Computed values

clean Si(100)-p(2×2) with buckled dimers, band of the rock of CH3 bonded to Si (mixed with the antisymmetric Si-C stretch of CH3 bonded to Si; the 3rd highest in wavenumber of 3 such; 2 modes per cell) at the reacting site after the step SiMe3(NMe2) → SiMe3* + NMe2*, 1.2 nm² surface cell | r²SCAN+rVV10 (remark: not checked against measurements; this method's intensities are noisy on Si and Ge, and weak ones by twofold or more; the product may have lower forms) | infrared band strength per cell for out-of-plane polarisation: 1.6 km/mol